a Si dangling bond (backed by two C and one N) with added S near the interface of nitrided SiO2 on 4H-SiC(11-20), 0.7 Å into the 4H-SiC from interface 2 by r2SCAN (remark: one site in one model; one charge is only metastable; a lower structure may be missing; the same calculation in HSE06 missed its lab check) -> transition level above valence band of 4H-SiC (+1/0) -0.25 eV
extra Cl atom at the dangling bond of a C atom bound to three Si atoms in the vicinity of the Al<sub>2</sub>O<sub>3</sub>/4H-SiC(0001) interface, 1.1 Å deep in 4H-SiC, interface 2, C-face (000-1) 4H-SiC/Al<sub>2</sub>O<sub>3</sub> by HSE06 (remark: one site in one model; a lower structure may be missing; the passivant also bonds to other atoms; the passivant doesn't stay bonded at the defect; the defect moves or rebonds away from this site; its depth differs with its charge; this method missed its lab check) -> transition level above valence band of 4H-SiC (0/-1) 0.60 eV